Crystal; Space group; Case; Method; Remark; Result
ZrScP₄; P6/mmm, hexagonal; -; r2SCAN meta-GGA; -; computed band-gap energy 0.00 eV
ordered Sr₁.₅Ca₁.₅Zn; Pmm2, orthorhombic; -; WC; -; N(E) within ~0.4 eV of EF 0.875 states/eV per atom
ZnCd₃STe₃; P3m1, trigonal; -; HSE06 hybrid DFT; -; computed band-gap energy 0.89 eV
Y₃TaO₇; Cmcm, orthorhombic; [001]–[100] shear strain: +6.75%; PET-OMAD-S (machine-learned potential); -; "E_strain 17.43 meV per atom; shear stress τ 6.417 GPa"
CdGa2SnAs4; I-42m; -; GGA-PBEsol; -; "elastic stiffness c44 40.71 GPa; ν_VRH 0.286; longitudinal sound velocity vl (polycrystalline) 4.346 km/s; isotropic aggregate VS 2.380 km/s; Debye temperature ΘD from the average sound velocity 268.9 K"
Au₂InBi₂; P6₃/mmc, hexagonal; at 6 GPa; MS-B86bl; -; N(E) within ~0.2 eV of EF 0.310 states/eV per atom
Ba₂MnZnO₂SeS; P3m1, trigonal; ferromagnetic order; r2SCAN meta-GGA; -; E_f -2.05 eV per atom
TiNi₂Pt; P4/mmm, tetragonal; +1.5% (001) biaxial strain; EAM (force field); doubtful: it relaxed to a cell whose proportions differ from the given one's by over 8%; cell volume per atom 13.2 Å³ per atom
Bi₃As₅Te₆; Pm, monoclinic; -1% (001) biaxial strain; HSE06 hybrid DFT; -; computed band-gap energy 0.00 eV
HgMoO4; I41/a; -; vdW-DF; -; effective mass of electrons 0.56 m0
CoAgInSb; Pmn2₁, orthorhombic; -; GGA-PBEsol; -; E_f 0.03 eV per atom
LuTeF; Cmcm, orthorhombic; -; PET-MAD-S 1.6+D3(BJ) (machine-learned potential); without LO-TO splitting; highest phonon wavenumber at q = 0 (without LO–TO splitting) 454 cm-1
TiPt₂CoGe₂; P6̄m2, hexagonal; at 3 GPa; PBEsol+DMFT; -; "highest long-lived on-site d-electron moment in the paramagnetic (PM) phase 0.405 μ_B; maximum equal-time d-shell moment 1.655 μ_B; ratio of the quasiparticle effective mass to the band mass 1.371"
AlMo; C2/m, monoclinic; -; r2SCAN meta-GGA; -; N(E) within ~0.4 eV of EF 0.570 states/eV per atom
C48H20I4; P-1; -; rVV10; -; cell volume per atom 11.7 Å³ per atom
Hg₅SnSTeSe₄; Cm, monoclinic; -; r2SCAN meta-GGA; doubtful: it includes the strain energy of another functional's geometry; E_f -0.16 eV per atom